Simulation summary

Calculations on Ti3Ru3C4 (P3m1) with DFT-r2SCAN yield a heat of formation of -0.09 eV per atom.

Calculations on Ga5ScN6 (Pmm2) (on the lattice of Ga5AlN6) with GFN1-xTB (tight binding) yield a Voigt–Reuss–Hill shear modulus of 42.31 GPa, a polycrystalline Young's modulus (Hill) of 108.9 GPa, a ν (Hill average) of 0.287, a polycrystalline longitudinal sound velocity of 5.241 km s⁻¹, an aggregate shear-wave velocity VS of 2.863 km s⁻¹ and a Debye temperature from elastic wave velocities of 406.4 K.

Calculations on monoclinic Pd2Co (C2/m) (spin polarization neglected) with DFT-HSE06 yield a theoretical energy gap of 0.00 eV.

With r2SCAN+rVV10, we obtain for rhombohedral In7P4As3 (R3m) (43% unlike-species pairs, R3m ordering) (remark: doubtful: it includes the strain energy of another functional's geometry) an energy difference ΔE with respect to the R3m arrangement having 29% dissimilar-atom pairs of 0.083 meV per atom.